compound, symmetry, method, remark, result, measured
monoclinic Y6GaSe5, "C2/m, No. 12", r2SCAN, -, volume-normalised absorption cross-section of a small spherical particle in water over 400–700 nm 23 μm²/μm³; volume-normalised absorption cross-section of a small spherical particle in water over 700–1350 nm 16 μm²/μm³, -
orthorhombic CsTiON, "Pca21, No. 29", r2SCAN with spin–orbit coupling, -, spin-splitting energy ΔE (VB) 0.00 meV; SOC-induced conduction-band spin splitting 25 meV, -
Ba3Y2WO9, P-3m1, r2SCAN, -, ⟨q_Bader⟩(Ba) 1.59 e; ⟨q_Bader⟩(Y) 2.19 e; ⟨q_Bader⟩(W) 3.15 e; ⟨q_Bader⟩(O) -1.37 e, -
Au6Zn5, Immm, r2SCAN, -, color coordinate L* 90; a* value 3; b* value 8; C* 9, -
tetragonal MoNi6Ga, "P4/mmm, No. 123", r2SCAN, "metallic, and in good metals electrons carry most of the heat", B/G 2.32; longitudinal elastic wave velocity (vl) 6.12 km/s; transverse sound velocity 3.20 km/s; mean sound velocity vm 3.58 km/s; θD 475 K; lower limit of lattice thermal conductivity 1.4 W/mK, -
TiPd2Pt3, Cmmm, r2SCAN, -, formation energy from the elements -0.63 eV per atom, -
monoclinic Li2CdUS4, "P2/m, No. 10", r2SCAN, -, electron density-of-states effective mass 2.9 mₑ; effective conduction band density of states (300 K) 1.3e+20 cm^-3; energy separation to the next conduction band of the same spin 0.14 eV; energy distance to the bottom of the conduction band of opposite spin 0.81 eV; hole effective mass mh* 1.8 mₑ; DOS effective mass m*_DOS (holes) 3.2 mₑ, -
tetragonal KLiHgS2, "I-4m2, No. 119", r2SCAN shifted to the HSE06 gap, -, no(589 nm) 2.56; index of refraction for c-polarized light (589 nm) 2.60, -
cubic ScMnRhPt, "F-43m, No. 216", r2SCAN, -, per-atom electron population of the occupied Pt(5d) states 9.0; Pt 5d-band center vs. EF (occupied states) -4.08 eV, -
LiPt, P-6m2, r2SCAN, -, principal component of the electric field gradient at the lithium site -0.23 ×10²¹ V/m²; asymmetry parameter of the electric field gradient at Li 0.00; Li NQCC (absolute value) 0.224 MHz; highest zero-field quadrupole resonance frequency of the Li nuclei 0.112 MHz, -
Mg5Ag4Zn, P4/mmm, r2SCAN, -, product of resistivity and electron mean free path along the least favourable axis 12.7 ×10⁻¹⁶ Ω m², -
orthorhombic NaAcPdO3, "Immm, No. 71", r2SCAN shifted to the HSE06 gap, -, refractive index along the a axis at 589 nm 2.63; refractive index n along [010] at λ = 589 nm 2.20; index of refraction for c-polarized light (589 nm) 2.43, -
orthorhombic Sc2TiPt2In3, "Amm2, No. 38", r2SCAN, -, V/N 19.5 Å³ per atom, -
hexagonal Lu5Ni19B6, "P6/mmm, No. 191", r2SCAN, -, bare conduction-electron plasma energy Ep 3.17 eV; minimum unscreened plasma energy over polarizations 2.71 eV; lowest plasmon energy ħω_pl 15.15 eV; localised surface plasmon Q factor (−ε1/ε2) for 633 nm light 0.30; absorptance averaged over the solar spectrum in the opaque limit 36 %; daylight transmission at 10 nm thickness 22 %, -
monoclinic CuF2, "C2/m, No. 12", r2SCAN+U, -, E_hull 26 meV/atom; calculated density 4.91 g/cm^3, CuF2 (P21/c): density = 4.85 g/cm³
monoclinic Pt6Sn2B, "C2/m, No. 12", r2SCAN, -, Bader volume averaged over Pt sites 18.2 Å³; Bader volume averaged over Sn sites 14.9 Å³; Bader volume averaged over B sites 5.8 Å³, -
FeNi3, I4/mmm, r2SCAN, -, saturation magnetization 1.37 T; P(EF) -72 %, "FeNi3 (Cu3Au (L1_2) type, ordered, Pm-3m): saturation magnetisation = 1.265 T (298 K)"
orthorhombic Li2AgTcF8, "Cmmm, No. 65", r2SCAN shifted to the HSE06 gap, -, calculated onset–gap separation (E_onset − E_gap) 0.03 eV; direct-transition absorption onset at α = 10 × 10⁴ cm⁻¹ 2.56 eV; α at 589 nm (direct transitions only) 0.00 per μm; maximum theoretical PV efficiency for a 0.5-micrometer-thick absorber (direct absorption only) 15.2 %, -
orthorhombic LaYGaSn, "Amm2, No. 38", r2SCAN, -, principal component of the electric field gradient at the lanthanum site -3.62 ×10²¹ V/m²; asymmetry parameter of the electric field gradient at La 0.73; La NQCC (absolute value) 18.0 MHz; highest zero-field quadrupole resonance frequency of the La nuclei 3.65 MHz; principal component of the electric field gradient at the yttrium site 0.73 ×10²¹ V/m²; asymmetry parameter of the electric field gradient at Y 0.96, -
rhombohedral CaMg2Zn9, "R-3m, No. 166", r2SCAN, -, volume-normalised absorption cross-section of a small spherical particle in water over 400–700 nm 8.7 μm²/μm³; volume-normalised absorption cross-section of a small spherical particle in water over 700–1350 nm 3.3 μm²/μm³, -
orthorhombic HoRuGe, "Pnma, No. 62", r2SCAN, -, bare conduction-electron plasma energy Ep 3.00 eV; minimum unscreened plasma energy over polarizations 2.12 eV; lowest plasmon energy ħω_pl 17.12 eV; absorptance averaged over the solar spectrum in the opaque limit 49 %; daylight transmission at 10 nm thickness 28 %; hyperbolic bandwidth 0.00 eV, -
orthorhombic NbInSb, "Fddd, No. 70", r2SCAN, -, volume-normalised absorption cross-section of a small spherical particle in water over 400–700 nm 8.7 μm²/μm³; volume-normalised absorption cross-section of a small spherical particle in water over 700–1350 nm 4.0 μm²/μm³, -
BaAgZnSb2, I-4m2, r2SCAN+rVV10, -, imaginary part of the dielectric constant due to interband transitions at 0.5 eV 31; imaginary part of the dielectric constant due to interband transitions at 0.75 eV 13; imaginary part of the dielectric constant due to interband transitions at 1 eV 8.3; imaginary part of the dielectric constant due to interband transitions at 1.25 eV 8.7; imaginary part of the dielectric constant due to interband transitions at 1.5 eV 9.0; imaginary part of the dielectric constant due to interband transitions at 2 eV 11, -
CoTa2S6, C2/m, r2SCAN+rVV10, -, mean Co spin magnetic moment including the spin polarization it induces 0.90 μ_B, -
K4Ce3InSe8, R-3m, r2SCAN+rVV10, -, N_5d(EF) of Ce in states/(eV·Ce atom) 0.034; N_4f(EF) of Ce in states/(eV·Ce atom) 1.82; N_5s(EF) of In in states/(eV·In atom) 0.11; N_5p(EF) of In in states/(eV·In atom) 0.002; N_4p(EF) of Se in states/(eV·Se atom) 0.008, -
tetragonal LaY2In9, "P4/mmm, No. 123", r2SCAN, -, principal component of the electric field gradient at the lanthanum site 2.75 ×10²¹ V/m²; asymmetry parameter of the electric field gradient at La 0.00; La NQCC (absolute value) 13.7 MHz; highest zero-field quadrupole resonance frequency of the La nuclei 2.94 MHz; principal component of the electric field gradient at the yttrium site -0.87 ×10²¹ V/m²; asymmetry parameter of the electric field gradient at Y 0.00, -
rhombohedral Cs2BiCu3F12, "R-3m, No. 166", r2SCAN+U, -, absolute local spin moment on Cu including SOC 0.81 μ_B, -
La2MgIr4Sn3, P-4m2, r2SCAN, -, Bader volume averaged over La sites 22.0 Å³; Bader volume averaged over Mg sites 6.0 Å³; Bader volume averaged over Ir sites 26.7 Å³; Bader volume averaged over Sn sites 19.5 Å³, -
orthorhombic NiIrB, "Fdd2, No. 43", r2SCAN, -, total magnetic moment per atom 0.12 μ_B/atom, -
Li4FeO4, P-1, r2SCAN+U shifted to the HSE06 gap, -, index of refraction at 589 nm along a principal axis tilted 52° from a 2.17; refractive index at 589 nm at 38° to the c axis 2.46; RI at 589 nm (vibration direction 14° from b) 2.93, -
ScZnGe, Pnma, r2SCAN, -, V/N 17.3 Å³ per atom, -
monoclinic KCdI2Br, "P21/m, No. 11", r2SCAN+rVV10, -, E_hull 38 meV/atom; cohesive energy 2.51 eV per atom; calculated density 4.39 g/cm^3; formation energy with SOC -1.170 eV per atom, -